Computed values

An O atom (bonded to 1 In and 2 Zn; 2.75 Å from the defect) at interstitial H (charge -1; as H on metal; nearest metals Zn at 1.6 Å, Zn at 2.0 Å, In at 2.7 Å, Ga at 2.8 Å and Zn at 3.1 Å) in amorphous InGaZnO₄ generated with a cooling rate of 270 K/ps was studied in HSE06 on r²SCAN geometries (remark: such values missed their lab check; a learned potential made the glass; usually not the lowest form at this charge; includes a lasting rearrangement of the glass), where its ¹⁷O C_Q equals 3.49 MHz.

platinum replacing one host atom in the outermost plane of the copper (110) surface was studied in BEEF-vdW on rescaled rev-vdW-DF2 geometries (remark: the same calculation in rev-vdW-DF2 missed its lab check on pure metals), where its energy to replace one copper atom with platinum using the elemental solids as reservoirs equals -0.29 eV and its ΔE_seg (this site minus the equivalent site at 3.7 Å depth) equals 0.31 eV.

C migration in bulk Rh was studied in RPBE (remark: the same calculation in r2SCAN missed its lab check), where its migration barrier of the interstitial C equals 1.54 eV.

Within r²SCAN ΔSCF on r²SCAN+rVV10 geometries, a surface Al atom (bonded to 3 O, and to S of the adsorbate; 1.7 Å below the adsorbate-free surface's top heavy atom) beside reacted atomic S (turned into HOS (with OH from the slab, on Al)) on amorphous Al2O3 with 7.2 OH per nm² (coverage 0.90 per nm²) (remark: its lab check passed, but had no case like this; one small patch, and a learned potential made the glass; the surface is metastable, as it has a lower form; other products may be lower) is found to have an Al 2p3/2 CLS relative to the substrate component of 0.44 eV, an initial-state contribution to the Al 2p3/2 core-level shift relative to the substrate peak of 0.43 eV and a relaxation contribution to the Al 2p3/2 chemical shift with respect to the substrate peak of 0.01 eV.

breakdown of Al(CH₃)Cl already adsorbed on molybdenum (321) into AlCl* and CH₃* was studied in rev-vdW-DF2, where its Al-C bond length in the transition state (breaking bond) equals 2.30 Å, its abs(ν_imag) at the TS, rigid slab equals 138 cm-1, its transition-state net Bader charge of the adsorbate equals -0.14 e and its zero-point energy correction to the forward activation energy equals -0.03 eV.

SiGe cluster model SiH(GeH₃)₂-H undergoing Si-H oxidation by aqueous HO₂⁻ (stepwise oxidation mechanism, 3 additional explicit waters, etchant concentration 1 mol/L) was studied in r²SCAN-D4/SMD//B3LYP-D4 (remark: this method missed its lab check), where its overall free-energy barrier ΔG‡ (25 °C, largest climb from the reactants or any earlier minimum) equals 40.4 kJ mol⁻¹ and its base-10 logarithm of the per-bond Eyring rate in s⁻¹ at 25 °C and an etchant concentration of 1 mol L⁻¹ equals 5.7.

Within rev-vdW-DF2, an ordered monolayer of the phosphonic acid C6H7O3P (R-PO(OH)2 → RPO3H* + ½ H2, R = phenyl) on (110) face of bare tungsten (4.04 molecules/nm², 2 per cell) (remark: this kind of calculation missed its lab check; such changes were mostly too negative) is found to have a change in work function after coating (Δφ) of -3.02 eV.

Within r²SCAN+rVV10, P42/nmc-phase HfO₂ with 6.25% Y and 6.25% Gd cation substitution, compensated by vacancies on 3.12% of the O sites (zero external stress, random alloy modelled by one Hf₂₈Y₂Gd₂O₆₂ SQS) (remark: the tetragonal cell is distorted, and is tetragonal only on average) is found to have a density (ρ) of 10.046 g/cm^3 and an effective polar phonon frequency ω_eff of 245 cm-1.